Calculated properties

When FeNi<sub>3</sub>Si<sub>2</sub> in P-3m1, trigonal (double counting: fixed, kelvin: 600) is calculated with PBEsol+DMFT at 600 K with a fixed double counting, the magnetic ions' share of the states at the poorer edge of the gap by DMFT, taken as 0 if there is no gap or a wide band sets it is 0.0 %.

When vacancy-ordered double perovskite Rb2TeCl6 in Fm-3m is calculated with HSEsol, the theoretical least direct gap is 3.50 eV and the density is 3.17 g/cm³. As measured, Rb2TeCl6 (Fm-3m) has a density of 3.15 g/cm³ (K2PtCl6 type, 298 K, pycnometry).